DFT results

crystal  space group  theory  cell volume per atom [Å3/atom]
TaAl  P-6m2  MACE-MPA-0 (machine-learned potential)  16.9